Calculated properties

Calculations on the reaction O-H* + ZnMe2 → O-ZnMe* + CH4 (first ligand exchange) on a-InGaZnO4 (6.9 OH/nm²) (1.16 nm² cell) with HSE06-D3(BJ)//r2SCAN+rVV10 (remark: one patch of a glass that a learned potential made) yield a lowest unoccupied eigenvalue of the final-state slab (E_vac = 0, any gas-phase product removed) of -3.67 eV.

Calculations on the reaction N-Zr(NEtMe)3* + NH3 + NH3 → N-Zr(NH2)(NEtMe)2* + HNEtMe + NH3 (co-reactant's ligand exchange; following N-H* + Zr(NEtMe)4 → N-Zr(NEtMe)3* + HNEtMe; the grafted Zr is bonded to one NH and one NH2 of the surface) on β-Si3N4(0001) terminated with 6.0 NH2 and 6.0 NH groups per nm² (1.50 nm² cell) with HSE06-D3(BJ)//r2SCAN+rVV10 yield a lowest unoccupied eigenvalue of the final-state slab (E_vac = 0, any gas-phase product removed) of -0.78 eV.